Simulation summary

compound & space group & method & lattice parameter a [Å] & lattice parameter c [Å] & theoretical density [g/cc] & average nearest-neighbour interatomic distance [Å] & minimum interatomic distance [Å] \\
\hline
YPd2Sn2 & P4/nmm & r2SCAN & 4.448 & 10.92 & 8.287 & 2.758 & 2.560 \\